wurtzite AlN with a Sc cation site fraction of 16.7% and every dopant column along c fully occupied, no applied stress or strain, modeled with an Al<sub>40</sub>Sc<sub>8</sub>N<sub>48</sub> cell
functional: HSE06
remark: the same calculation in r2SCAN+rVV10 missed its lab check
ε∞ (E ⊥ c): 4.46
out-of-plane optical dielectric constant (parallel to c): 4.62

scandium-doped wurtzite GaN (58.3% of cation sites), unstressed, disorder represented by a single Sc<sub>28</sub>Ga<sub>20</sub>N<sub>48</sub> quasirandom cell
functional: HSE06
remark: the same calculation in r2SCAN+rVV10 missed its lab check
ε∞ (E ⊥ c): 5.54
out-of-plane optical dielectric constant (parallel to c): 5.80

wurtzite ZnO with Se on 2.08% of the anion sites, stress-free, Zn48O47Se cell
functional: PBEsol
remark: the same calculation in r2SCAN+rVV10 missed its lab check; the gap is narrow, which makes responses unsure
ε∞ (E ⊥ c): 5.43
out-of-plane optical dielectric constant (parallel to c): 5.48

wurtzite GaN with Mg on 4.17% of the cation sites and O on 4.17% of the anion sites, unstressed, disorder represented by a single Ga<sub>46</sub>Mg<sub>2</sub>N<sub>46</sub>O<sub>2</sub> quasirandom cell
functional: HSE06
remark: the same calculation in r2SCAN+rVV10 missed its lab check
ε∞ (E ⊥ c): 4.99
out-of-plane optical dielectric constant (parallel to c): 5.12

wurtzite GaN alloyed with Mg and Zr at 8.33% and 8.33% of the cation sites, respectively, (0001) film, -2% biaxial strain, one Ga<sub>40</sub>Mg<sub>4</sub>Zr<sub>4</sub>N<sub>48</sub> SQS
functional: PBEsol
remark: the same calculation in r2SCAN+rVV10 missed its lab check
ε∞ (E ⊥ c): 5.98
out-of-plane optical dielectric constant (parallel to c): 6.31

wurtzite AlN alloyed with Ca and Zr at 16.7% and 16.7% of the cation sites, respectively, (0001) film, 0% biaxial strain, one Al<sub>32</sub>Ca<sub>8</sub>Zr<sub>8</sub>N<sub>48</sub> SQS
functional: PBEsol
remark: the same calculation in r2SCAN+rVV10 missed its lab check
ε∞ (E ⊥ c): 5.60
out-of-plane optical dielectric constant (parallel to c): 5.81

wurtzite AlN alloyed with Ca and Sn at 12.5% and 12.5% of the cation sites, respectively, unstressed, disorder represented by a single Al<sub>36</sub>Ca<sub>6</sub>Sn<sub>6</sub>N<sub>48</sub> quasirandom cell
functional: PBEsol
remark: the same calculation in r2SCAN+rVV10 missed its lab check
ε∞ (E ⊥ c): 5.22
out-of-plane optical dielectric constant (parallel to c): 5.47

wurtzite AlN with Zn on 16.7% of the cation sites and Zr on 16.7% of the cation sites, (0001) film at -1% biaxial strain, one quasi-random Al32Zn8Zr8N48 cell
functional: PBEsol
remark: the same calculation in r2SCAN+rVV10 missed its lab check
ε∞ (E ⊥ c): 5.74
out-of-plane optical dielectric constant (parallel to c): 5.99

wurtzite AlN with Yb on 33.3% of the cation sites, stress-free, one quasi-random Al32Yb16N48 cell
functional: LDA
remark: the same calculation in r2SCAN+rVV10 missed its lab check
ε∞ (E ⊥ c): 5.42
out-of-plane optical dielectric constant (parallel to c): 5.60

lanthanum-doped wurtzite Ga<sub>0.75</sub>Sc<sub>0.25</sub>N (8.33% of cation sites), unstressed, disorder represented by a single Ga<sub>32</sub>Sc<sub>12</sub>La<sub>4</sub>N<sub>48</sub> quasirandom cell
functional: PBEsol
remark: the same calculation in r2SCAN+rVV10 missed its lab check
ε∞ (E ⊥ c): 6.62
out-of-plane optical dielectric constant (parallel to c): 6.75

scandium-doped wurtzite GaN (50% of cation sites), (0001) film, +2% biaxial strain, one Ga<sub>24</sub>Sc<sub>24</sub>N<sub>48</sub> SQS
functional: PBEsol
remark: the same calculation in r2SCAN+rVV10 missed its lab check
ε∞ (E ⊥ c): 6.55
out-of-plane optical dielectric constant (parallel to c): 6.94

scandium-doped wurtzite GaN (16.7% of cation sites), (0001) film, +3% biaxial strain, one Ga<sub>40</sub>Sc<sub>8</sub>N<sub>48</sub> SQS
functional: LDA
remark: the same calculation in r2SCAN+rVV10 missed its lab check
ε∞ (E ⊥ c): 6.15
out-of-plane optical dielectric constant (parallel to c): 6.22

indium-doped wurtzite GaN (16.7% of cation sites), (0001) film, -2% biaxial strain, one Ga<sub>40</sub>In<sub>8</sub>N<sub>48</sub> SQS
functional: LDA
remark: the same calculation in r2SCAN+rVV10 missed its lab check
ε∞ (E ⊥ c): 5.88
out-of-plane optical dielectric constant (parallel to c): 6.25

wurtzite GaN alloyed with Be and Sn at 25% and 25% of the cation sites, respectively, unstressed, disorder represented by a single Ga<sub>24</sub>Be<sub>12</sub>Sn<sub>12</sub>N<sub>48</sub> quasirandom cell
functional: HSE06
remark: the same calculation in r2SCAN+rVV10 missed its lab check
ε∞ (E ⊥ c): 5.46
out-of-plane optical dielectric constant (parallel to c): 5.61

indium-doped wurtzite Ga<sub>0.75</sub>Sc<sub>0.25</sub>N (12.5% of cation sites), unstressed, disorder represented by a single Ga<sub>30</sub>Sc<sub>12</sub>In<sub>6</sub>N<sub>48</sub> quasirandom cell
functional: PBEsol
remark: the same calculation in r2SCAN+rVV10 missed its lab check
ε∞ (E ⊥ c): 6.34
out-of-plane optical dielectric constant (parallel to c): 6.57

wurtzite AlN alloyed with Li and Hf at 8.33% and 16.7% of the cation sites, respectively, unstressed, disorder represented by a single Al<sub>36</sub>Hf<sub>8</sub>Li<sub>4</sub>N<sub>48</sub> quasirandom cell
functional: LDA
remark: the same calculation in r2SCAN+rVV10 missed its lab check
ε∞ (E ⊥ c): 5.14
out-of-plane optical dielectric constant (parallel to c): 5.42

gadolinium-doped wurtzite GaN (41.7% of cation sites), unstressed, disorder represented by a single Ga<sub>28</sub>Gd<sub>20</sub>N<sub>48</sub> quasirandom cell
functional: LDA
remark: the same calculation in r2SCAN+rVV10 missed its lab check
ε∞ (E ⊥ c): 6.94
out-of-plane optical dielectric constant (parallel to c): 6.94

indium-doped wurtzite Al<sub>0.75</sub>Sc<sub>0.25</sub>N (2.08% of cation sites), unstressed, disorder represented by a single Al<sub>35</sub>Sc<sub>12</sub>InN<sub>48</sub> quasirandom cell
functional: PBEsol
remark: the same calculation in r2SCAN+rVV10 missed its lab check
ε∞ (E ⊥ c): 5.25
out-of-plane optical dielectric constant (parallel to c): 5.53

wurtzite GaN with Mg on 6.25% of the cation sites and W on 2.08% of the cation sites, stress-free, one quasi-random Ga44Mg3WN48 cell
functional: PBEsol
remark: the same calculation in r2SCAN+rVV10 missed its lab check
ε∞ (E ⊥ c): 5.97
out-of-plane optical dielectric constant (parallel to c): 6.23

iron-doped wurtzite GaN (25% of cation sites), unstressed, disorder represented by a single Ga<sub>36</sub>Fe<sub>12</sub>N<sub>48</sub> quasirandom cell
functional: HSE06
remark: the same calculation in r2SCAN+rVV10 missed its lab check; an electronic state is unsure
ε∞ (E ⊥ c): 5.71
out-of-plane optical dielectric constant (parallel to c): 5.89

wurtzite GaN with Zn on 16.7% of the cation sites and Hf on 16.7% of the cation sites, (0001) film at -2% biaxial strain, one quasi-random Ga32Zn8Hf8N48 cell
functional: LDA
remark: the same calculation in r2SCAN+rVV10 missed its lab check
ε∞ (E ⊥ c): 6.31
out-of-plane optical dielectric constant (parallel to c): 6.60

wurtzite GaN alloyed with Mg and Nb at 16.7% and 8.33% of the cation sites, respectively, unstressed, disorder represented by a single Ga<sub>36</sub>Mg<sub>8</sub>Nb<sub>4</sub>N<sub>48</sub> quasirandom cell
functional: PBEsol
remark: the same calculation in r2SCAN+rVV10 missed its lab check
ε∞ (E ⊥ c): 6.15
out-of-plane optical dielectric constant (parallel to c): 6.35

wurtzite Al<sub>0.67</sub>Sc<sub>0.33</sub>N with Zn on 8.33% of the cation sites and O on 8.33% of the anion sites, unstressed, disorder represented by a single Al<sub>28</sub>Sc<sub>16</sub>Zn<sub>4</sub>N<sub>44</sub>O<sub>4</sub> quasirandom cell
functional: r2SCAN
remark: the same calculation in r2SCAN+rVV10 missed its lab check
ε∞ (E ⊥ c): 4.96
out-of-plane optical dielectric constant (parallel to c): 5.23

wurtzite Al0.75Sc0.25N with La on 16.7% of the cation sites, (0001) film at -3% biaxial strain, one quasi-random Al28Sc12La8N48 cell
functional: r2SCAN+rVV10
remark: this method missed its lab check
ε∞ (E ⊥ c): 5.73
out-of-plane optical dielectric constant (parallel to c): 5.86